| Crystal | Case | Theory | Remark | Result |
|---|---|---|---|---|
| zinc-blende ZnS(110) with one H₂S per outermost Zn, two thirds intact and one third as SH + H | surface S atom (bonded to Zn, and to Si of the adsorbate; accepting 2 H bonds from S; 0.2 Å below the adsorbate-free surface's top heavy atom) beside the adsorbed product of the step S-H* + Si2Cl6 → S-Si(SiCl3)Cl2* + HCl (SiCl3 = trichlorosilyl), coverage 0.82 × 10¹⁴ cm⁻² | PBEsol ΔSCF on r2SCAN+rVV10 geometries | its lab check passed, but had no case like this; the surface is metastable, as it has a lower form; the product may have lower forms | E_B(S 2p3/2) (adsorbate-free surface E_vac = 0, calibrated to one experimental line) 166.62 eV; S 2p3/2 binding energy shift relative to the substrate peak 0.15 eV |
| bare Ru(0001) | S atom (bonded to C, and to Ru of the surface) of intact adsorbed COS, coverage 0.99 per nm² | PBEsol ΔSCF on r2SCAN+rVV10 geometries | its lab check passed, but had no case like this; at best metastable, as a reacted form is lower | E_B(S 2p3/2) (E_F = 0, calibrated to one experimental line) 163.54 eV |
| bare (0001) surface of α-Al₂O₃ | S atom (bonded to O and Al of the surface) of adsorbed atomic S, coverage 0.73 × 10¹⁴ cm⁻² | HSE06 ΔSCF on r2SCAN+rVV10 geometries | its lab check passed, but had no case like this; less sure, as electrons probably drifted into a level that the hole pulls down | E_B(S 2p3/2) (adsorbate-free surface E_vac = 0, calibrated to one experimental line) 167.87 eV |
| Ir(111), with a quarter layer of O in fcc hollows (2×2) | S atom (in OS; bonded to O, and to O and Ir of the surface) of reacted SOCl2 (split into ClOS (on Ir and O) and Cl (on Ir)), coverage 0.98 per nm² | PBEsol ΔSCF on r2SCAN+rVV10 geometries | other products may be lower | E_B(S 2p3/2) (E_F = 0, calibrated to one experimental line) 165.28 eV |
| distorted form of the adsorbate-free c-TaN(100) surface | S atom (bonded to 2 C, and to Ta of the surface) of intact adsorbed thiophene, coverage 0.65 × 10¹⁴ cm⁻² | r2SCAN ΔSCF on r2SCAN+rVV10 geometries | its lab check passed, but had no case like this; the thin slab distorts; the surface is metastable, as it has a lower form; the slab is probably too thin, so it may be 0.4 eV off | E_B(S 2p3/2) (E_F = 0, calibrated to one experimental line) 163.40 eV |
| clean InP(110) slab | S atom (bonded to 2 H, and to In of the surface) of intact adsorbed H2S, coverage 0.68 × 10¹⁴ cm⁻² | r2SCAN ΔSCF on r2SCAN+rVV10 geometries | its lab check passed, but had no case like this | E_B(S 2p3/2) (adsorbate-free surface E_vac = 0, calibrated to one experimental line) 168.38 eV |
| a-Al₂O₃/a-InGa₃Zn₂O₈ stack | added S atom (bonded to 3 O at 1.50 to 1.60 Å; 0.3 Å into the amorphous InGa3Zn2O8 from the interface) at an O vacancy with added S (charge +6; 0.3 Å into the amorphous InGa3Zn2O8 from the interface) in a stack | HSE06 ΔSCF | atoms' shifts narrowly missed their lab check; one small model of the interface; includes a wider rearrangement of the stack; an unsure alignment; atoms move off their sites; the passivant doesn't stay bonded at the defect | S 2p3/2 core-electron binding energy (CEBE) relative to E_v of amorphous InGa₃Zn₂O₈, after one-point calibration to experiment 165.74 eV |
| clean Si₀.₅Ge₀.₅(100)-p(2×2) with buckled dimers | S atom (bonded to H and C, and to Si of the surface) of intact adsorbed EtSH, coverage 0.82 × 10¹⁴ cm⁻² | HSE06 ΔSCF on r2SCAN+rVV10 geometries | its lab check passed, but had no case like this; one random arrangement of the alloy | E_B(S 2p3/2) (adsorbate-free surface E_vac = 0, calibrated to one experimental line) 169.16 eV |